CrSiAs (C2/m) | DFT (r2SCAN) | crystal density: 6.05 g cm⁻³ | energy relative to competing phases: 267 meV per atom | energy of cohesion: 3.70 eV atom⁻¹ | density of states at the Fermi level: 0.39 per eV per atom
Ag5VS4Cl2 (No. 38) | r²SCAN+rVV10, averaged at 300 K | average hole effective mass: 0.71 m₀
Ti3In4 (P4/mbm) | DFT (r2SCAN) | formation enthalpy: -0.13 eV atom⁻¹
KLiCd2Bi2 (No. 164), temperature: 300, doping: 20 | scattering in proportion to the density of states in r²SCAN with spin-orbit coupling | Seebeck coefficient α with DOS-proportional scattering at an n-type carrier density of 10²⁰ cm⁻³ and 300 K: -5 μV/K | thermopower at p = 10²⁰ cm⁻³ and T = 300 K with a scattering rate proportional to the density of states: 35 μV/K
Ni2AlGe (No. 225) | DFT (r2SCAN) | formation enthalpy: -0.35 eV atom⁻¹
cesium tin chloride (No. 36) | r²SCAN+rVV10 | formation enthalpy: -1.69 eV atom⁻¹
MgBi (No. 129) | DFT (r2SCAN) | total magnetic moment per atom: 0.00 μ_B/atom
Ca5CuBi3 (No. 193) | r²SCAN+rVV10 | crystal density: 5.69 g cm⁻³ | energy of cohesion: 3.40 eV atom⁻¹ | density of states at the Fermi level: 0.059 per eV per atom